Ga5P2As2Sb [I-4m2] was studied in SCAN, where its hole effective mass (harmonic mean over directions) equals 0.128 m0.

CuCo [R-3m] was studied in DFT-PBE, where its ΔH_f equals 0.14 eV per atom.

TiSi2O6 [C222] (P2 site ordering, fraction of unlike pairs = 33%) was studied in DFT-PBE, where its total energy with respect to the C222 configuration with 67% unlike-atom pairs equals 14.19 meV per atom.

ordered MgSi0.5Ge0.5O3 [R3] was studied in GW (G₀W₀@PBEsol), where its calculated minimum vertical band gap equals 6.967 eV.